Computed values

crystal & symmetry & case & theory & remark & defect formation enthalpy ΔH$_f$ [eV] \\
\hline
MoBe$_{12}$ & I4/mmm & neutral antisite beryllium on the molybdenum sublattice, molybdenum-rich, 52 atoms/cell & MACE-MPA-0 (machine-learned potential) & - & 2.97 \\
Cu$_3$Ni & C2/m & neutral interstitial oxygen atom, nickel-rich, 32 atoms/cell & GGA-PBEsol & - & 0.37 \\
SnCdGe$_2$O$_7$ & Imma & neutral antisite tin on the cadmium sublattice, 44-atom supercell, referenced to the pure elements & AM05 & doubtful: it includes the strain energy of another functional's geometry & 1.14 \\
Sc12ZrAl3 & P4/mmm & neutral Al interstitial, 32-atom cell, from the pure elements & PET-OMat-S (machine-learned potential) & - & 1.59 \\
W$_4$SrO$_{12}$ & Im$\bar{3}$m & neutral tungsten self-interstitial, 34-atom supercell, referenced to the pure elements & r²SCAN & doubtful: the cell's symmetry or starting geometry may have kept it from a lower structure & 5.71 \\
Zn$_2$AuBaGe & I4mm & neutral missing zinc atom, 25-atom supercell, referenced to the pure elements & r2SCAN+SOC & doubtful: it includes the strain energy of another functional's geometry & 0.81 \\
InZn$_4$Pt$_3$La$_2$ & P$\bar{4}$m2 & neutral antisite platinum on the zinc sublattice (site 2 of 3), 30-atom supercell, referenced to the pure elements & HSE06 & doubtful: it includes the strain energy of another functional's geometry & -0.19 \\
LiCNS & Pnma & neutral missing lithium atom, 32-atom supercell, referenced to the pure elements & MACE-MPA-0 (machine-learned potential) & doubtful: it relaxed to a cell whose proportions differ from the given one's by over 8% & 2.66 \\
Mg3Hf3Zr & P63/m & neutral Zr vacancy, 28-atom cell, from the pure elements & PET-OMAD-S (machine-learned potential) & - & 2.31 \\
ZnAuY$_2$ & Fm$\bar{3}$m & neutral antisite zinc on the gold sublattice, 32-atom supercell, referenced to the pure elements & MACE-MPA-0 (machine-learned potential) & - & 0.92 \\
Ga$_4$PAs$_2$Sb & Amm2 & neutral missing gallium atom (next to 2 As, 1 P and 1 Sb), 32-atom supercell, referenced to the pure elements & LDA & doubtful: it includes the strain energy of another functional's geometry & 2.47 \\
tantalum diarsenide & C2/m & neutral interstitial phosphorus atom, arsenic-rich, 36 atoms/cell & BEEF-vdW & doubtful: it includes the strain energy of another functional's geometry & 4.52 \\
AlGaBaS$_4$ & P4/nbm & neutral antisite gallium on the aluminum sublattice, 28-atom supercell, referenced to the pure elements & r²SCAN & - & 1.14 \\
Zn$_3$CdS$_4$ & Cm & neutral missing sulfur atom (site 3 of 4), 32-atom supercell, referenced to the pure elements & r²SCAN & - & 4.30 \\
Ni$_5$Pd$_3$PtFe$_3$ & Pm & neutral antisite nickel on the palladium sublattice (next to 4 Fe, 3 Ni, 3 Pd and 2 Pt), 24-atom supercell, referenced to the pure elements & MACE-MPA-0 (machine-learned potential) & - & 0.03 \\
SnTa$_3$ & P4/mmm & neutral missing tantalum atom (site 1 of 2), tin-rich, 32 atoms/cell & HSE06 & doubtful: it includes the strain energy of another functional's geometry & 2.57 \\